Calculated properties

When GaBNP (P3m1) is calculated with WC, the hole mass (harmonic mean over directions) is 0.396 m_e. We ran r2SCAN on Bi$_2$Sb$_4$O$_8$Se (P$\bar{1}$) (at the lattice parameters of Bi$_2$Sb$_4$O$_8$S) and found that its computed band gap is 1.96 eV. We ran r2SCAN on B3 beryllium selenide (+2.4% (111) biaxial strain) and found that its energy relative to the unstrained cell is 11.21 meV/atom and its mean in-plane stress, positive in tension is 4.221 GPa. When Ba$_2$TaS$_2$Se$_2$ (I4/mmm) is calculated with PBEsol, the elastic constant C33 is 109.0 GPa, the elastic constant C44 is 18.45 GPa, the Poisson's ratio (Hill average) is 0.290, the longitudinal speed of sound in a polycrystal is 4.218 km/s, the transverse speed of sound in a polycrystal is 2.293 km/s and the elastic Debye temperature is 256.3 K. We ran r2SCAN on BaPdInSn$_2$ (I4mm) and found that its computed band gap is 0.00 eV. When WRuSi$_2$ (P$\bar{6}$m2) is calculated with PET-OMAD-S (machine-learned potential), the formation energy is -0.32 eV/atom. When Ba2SrIn (P4/mmm) is calculated with HSE06, the formation energy is -0.26 eV/atom. We ran HSE06 on LaLiSTe (R$\bar{3}$m) (+1.5% biaxial (10$\bar{1}$0) strain at constant perpendicular cell length) and found that its computed band gap is 2.86 eV. When YInO$_2$S (P4mm) is calculated with PBEsol, the mean electron effective mass is 0.24 m_e. We ran vdW-DF-cx on ordered Si$_{0.75}$Ge$_{0.25}$O$_2$ (Pmmm) and found that its formation energy is -2.65 eV/atom. When CaMgO2 (Pmmn) (+0.8% biaxial strain in the (001) plane) is calculated with PBEsol, the lowest optical phonon at the zone centre (negative if imaginary) is 89.73 cm⁻¹, the mean electronic relative permittivity is 3.677 and the long-wavelength refractive index (mean over directions) is 1.917. When In$_3$PtSn$_8$ (Pm$\bar{3}$m) is calculated with MS1, the formation energy is -0.06 eV/atom. When Cd4N2BrI (R-3m) is calculated with HSE06, the volume is 19.6 Å³/atom. When Ca$_4$GeS$_5$ (I4) is calculated with r2SCAN, the computed band gap is 2.46 eV. We ran MACE-MPA-0 (machine-learned potential) on CaZn$_3$SeTe$_3$ (R3m) (+1.6% (0001) biaxial strain) and found that its volume is 32.1 Å³/atom. When ordered Rb$_{0.5}$K$_{0.5}$ZnBi (P$\bar{3}$m1) is calculated with LDA, the lowest optical phonon at the zone centre (negative if imaginary) is 30.64 cm⁻¹.